Computed values

We ran optB88-vdW//r2SCAN+rVV10 on MoCl5 adsorbed on a full inhibitor layer of butylamine (bound by BuNH2 → C4H11N*; 1.7 per nm²) on amorphous Si3N4 with 4.3 NH2 and 4.3 NH per nm² (1.16 nm² cell) (remark: not checked against measurements; one patch of a glass that a learned potential made; the slab has a lower form) and found that its adsorption energy of the intact molecule, negative when bound is -2.32 eV.
We ran optB88-vdW//r2SCAN+rVV10 on MoO2Cl2 adsorbed on a full inhibitor layer of methanesulfonic acid (bound by MeSO3H + OH* → CH3SO3* + H2O; 3.4 per nm²) on a-SiO$_2$ slab with 4.1 surface OH per nm² (1.45 nm² periodic slab model) (remark: not checked against measurements; one patch of a glass that a learned potential made; the slab has a lower form) and found that its adsorption energy of the intact molecule, negative when bound is -0.70 eV.